DFT results

## Si at the Σ = 9 (114)[1-10] symmetric tilt grain boundary in bcc W, substitutional (W replaced), solute loading 2.35 atoms per nm²
LAK + Landauer transport results
remark: the same calculation in r2SCAN missed its lab check on pure metals' clean boundaries; may not be converged; the boundary changed form in its last relaxation
RA_doped − RA_clean: 0.080 fΩ m²
ASR (area-specific resistance): 1.62 fΩ m²
average electron reflection coefficient: 55.4 %
Landauer–Büttiker conductance per unit area: 0.3414 ×10¹⁵ S/m²